According to r²SCAN, Ge3Si3N8 in Pm (+0.8% biaxial strain in the (001) plane) has an E_strained − E_unstrained of 1.729 meV/atom and an average in-plane normal stress (+ tensile, − compressive) of 3.307 GPa.
According to PBEsol, Ga3As2Sb in P3m1 (+2.25% shear strain between [11-20] and [1-100]) has an E_strained − E_unstrained of 1.266 meV/atom and a shear stress component of 0.818 GPa.
According to SevenNet-0 (machine-learned potential), rhombohedral TiFe₃O₆ in No. 146 (under biaxial strain of -1% in the (0001) plane) has an E_strained − E_unstrained of 1.645 meV/atom and an average in-plane normal stress (+ tensile, − compressive) of -2.456 GPa.
At the PBEsol level, cubic ordered Ga₀.₂₅Al₀.₇₅N in No. 215 (-3% biaxial strain in (001), no Poisson relaxation) shows an E_strained − E_unstrained of 28.49 meV/atom and an average in-plane normal stress (+ tensile, − compressive) of -14.94 GPa.
According to rigid-ion Morse (force field), orthorhombic Sn₂GeSiO₈ in No. 65 (+1.2% axial strain in the [001] direction) has an E_strained − E_unstrained of 1.548 meV/atom and a uniaxial tensile stress (negative in compression) of 3.975 GPa.
At the PBE level, Ce2ZrO6 in P-3m1 (+0.8% biaxial strain in the (0001) plane) shows an E_strained − E_unstrained of 1.073 meV/atom and an average in-plane normal stress (+ tensile, − compressive) of 1.909 GPa.
According to AM05, orthorhombic perovskite BaTiO₃ (+3% axial strain in the [010] direction) has an E_strained − E_unstrained of 6.413 meV/atom and a uniaxial tensile stress (negative in compression) of 4.964 GPa.
At the PET-OMAD-S (machine-learned potential) level, SrBiO3 in P21/c (+1.5% biaxial strain in the (001) plane) shows an E_strained − E_unstrained of 4.770 meV/atom and an average in-plane normal stress (+ tensile, − compressive) of 3.303 GPa.